crystal	space group	system	method	remark	result
Mn2EuP2	P-3m1, trigonal	-	r2SCAN meta-GGA	without LO-TO splitting	top zone-centre optical mode 353 cm⁻¹
Ni2CoBa6Ge3	Cm, monoclinic	-	HSEsol	-	net spin moment 0.19 μB/atom
Bi2RbAgS4	C2, monoclinic	-	PET-OMAD-S (machine-learned potential)	without LO-TO splitting	top zone-centre optical mode 299 cm⁻¹
Nb8TeSe3	I4mm, tetragonal	-	HISS	-	mean density of states in a window of roughly ±0.4 eV centred on EF 0.458 states/eV per atom
Ga5IrLa	P4/mmm, tetragonal	on the lattice of LaCoGa5	WC	-	computed band-gap energy 0.00 eV
MgRh5	R32	at 3 GPa	HSE06 hybrid DFT	-	mean density of states in a window of roughly ±0.2 eV centred on EF 0.906 states/eV per atom
NiMoSi2	P4/nmm, tetragonal	-	DFT (PBEsol)	doubtful	electrical resistivity at 300 K 33.1 uOhm cm
CrO2	R3m, rhombohedral	-	HSE06+D3(BJ)	-	computed min. direct gap 2.074 eV